* HfNiSi$_2$ in #123: PET-OMat-S (machine-learned potential) bulk modulus B$_0$ 134 GPa
* Pt5S4 in P21/c: PET-OMAD-S (machine-learned potential) bulk modulus B$_0$ 165 GPa
* PbHgTe$_2$ in #166: PET-OMAD-S (machine-learned potential) bulk modulus B$_0$ 45 GPa
* cubic Li3Bi in Fm-3m: PBE bulk modulus B$_0$ 28 GPa
* purple plague (AuAl2) in Fm-3m: r2SCAN+D4 bulk modulus B$_0$ 123 GPa
* antifluorite dicalcium germanide: LDA bulk modulus B$_0$ 40 GPa
* TlGaPAs in #25, constrained to the TlInPAs lattice: PET-OMat-S (machine-learned potential) bulk modulus B$_0$ 29 GPa
* Hf2TaTiN4 in Cmmm: PET-OMat-S (machine-learned potential) bulk modulus B$_0$ 279 GPa
* HfNb$_3$Si$_8$ in #21: PET-MAD-S 1.6 (machine-learned potential) bulk modulus B$_0$ 152 GPa
* PtPbSeTe in #123: PBEsol bulk modulus B$_0$ 81 GPa
* SnGe2C3 in Cm: PBEsol bulk modulus B$_0$ 164 GPa
* PbSnCl$_4$ in #166: LDA bulk modulus B$_0$ 25 GPa
* Ga2AlN3 in Imm2: PET-OMat-S (machine-learned potential) bulk modulus B$_0$ 175 GPa
* FePd$_2$Ni$_3$ in #99: MACE-MPA-0 (machine-learned potential) bulk modulus B$_0$ 181 GPa
* ordered GaTe$_{0.25}$Se$_{0.75}$ in #156: LDA bulk modulus B$_0$ 31 GPa
* LiNiP in #62: PET-OMat-S (machine-learned potential) bulk modulus B$_0$ 104 GPa